{"compound": "theta-aluminium oxide", "system": "H-Mg pair (H_i–Mg_Al), charge +1, spin 1/2, on the Al site with 6 O at a mean 1.93 Å, about C1 symmetry, nucleus: H with 1 O at 0.98 Å, part of the defect, 3.67 Å from the atom with the most spin", "method": "r2SCAN on HSE06 geometries", "remark": "HSE06, which gave the structure, may spread the hole too far", "A_iso(¹H) [MHz]": 0.10, "¹H dipolar hyperfine coupling T (A∥ = a_iso + 2T) [MHz]": 0.99, "N↑ − N↓ in the atom's Voronoi cell [electrons]": 0.000}
{"compound": "m-zirconium oxide", "system": "H-Ta pair (H_i–Ta_Zr), charge +1, spin 1/2, about C1 symmetry, nucleus: H with 1 O at 0.98 Å and 1 Ta at 2.36 Å, part of the defect, 2.36 Å from the atom with the most spin", "method": "DD-PBE0 on HSE06 geometries", "remark": "this charge is never the stable one", "A_iso(¹H) [MHz]": 19.6, "¹H dipolar hyperfine coupling T (A∥ = a_iso + 2T) [MHz]": 4.55, "N↑ − N↓ in the atom's Voronoi cell [electrons]": 0.020}